Calculated properties

When CdFe2O4 (Fd-3m) is measured, the formation enthalpy is -1065 kJ/mol (298 K). r2SCAN gives spinel CdFe2O4 (space group Fd-3m, No. 227) a ΔH_f of -1.53 eV atom⁻¹.
vdW-DF3-opt2 predicts that c-Zr3N4 (space group I-43d) has a ΔH_f of -1.76 eV atom⁻¹.
revPBE+D3 gives CeNi2Al3 (space group P6/mmm, No. 191) a ΔH_f of -0.57 eV atom⁻¹.
As measured, Bi4GeTe7 (P-3m1) has a formation enthalpy of -191 kJ/mol. vdW-DF3-opt2 gives Bi4GeTe7 (space group P-3m1, No. 164) a ΔH_f of -0.20 eV atom⁻¹.
Experimentally, FeSi2 (Cmce) has a formation enthalpy of -18.6 kcal/mol (298 K). OFR2 predicts that β-FeSi2 has a ΔH_f of -0.40 eV atom⁻¹.
AM05 gives Li2In2SiSe6 (space group Cc, No. 9) a ΔH_f of -0.74 eV atom⁻¹.
In experiments on RbCl (Fm-3m), the formation enthalpy is -433 kJ/mol (298 K). HSE06 gives rock-salt RbCl (space group Fm-3m) a ΔH_f of -2.07 eV atom⁻¹.
optB86b-vdW gives TlTaS3 (space group Pnma, No. 62) a ΔH_f of -0.86 eV atom⁻¹.
r²SCANh predicts that Hf2SnC MAX phase (space group P63/mmc, No. 194) has a ΔH_f of -0.85 eV atom⁻¹.
HSE06+D3 predicts that PdPb2 (space group I4/mcm) has a ΔH_f of -0.32 eV atom⁻¹.
HSE06+D3 predicts that α-Cs3Sb2Cl9 (space group P321, No. 150) has a ΔH_f of -1.64 eV atom⁻¹.
PBEsol predicts that double perovskite Cs2TlAgBr6 has a ΔH_f of -1.04 eV atom⁻¹.